Computed values

We ran GGA-PBEsol on K2RbFrOCl2 [I4mm, no. 107] (remark: without LO-TO splitting) and found that its maximum zone-center phonon frequency (no LO-TO splitting) is 272 cm⁻¹.

We ran GGA-PBEsol on Rb2TeBrCl5 [Cm] (remark: doubtful) and found that its electron effective mass m* is 0.60 m0.

We ran r²SCAN on Mn2CSb [P63/mmc, no. 194] (on the lattice of Nb2CSb) and found that its mean nearest-neighbour (NN) spacing is 2.383 angstrom and its average distance from the Mn site to its 3 nearest neighbors is 2.189 angstrom.

We ran AM05 on Al2ZnAgCa [Imm2, no. 44] and found that its formation energy from the elements is -0.19 eV atom⁻¹.

We ran HSE on BaZnOTe [P3m1] and found that its volume is 25.8 Å3/atom.

When CuPd2Pt [Cmmm, no. 65] is calculated with EAM (force field) (remark: without LO-TO splitting), the maximum zone-center phonon frequency (no LO-TO splitting) is 235 cm⁻¹.

We ran r2SCANh on HgCdO2 [P63/mmc, no. 194] and found that its calculated smallest direct gap is 1.752 eV.

We ran PET-OMat-S (machine-learned potential) on ZrAuIn [P63mc] (remark: without LO-TO splitting) and found that its maximum zone-center phonon frequency (no LO-TO splitting) is 176 cm⁻¹.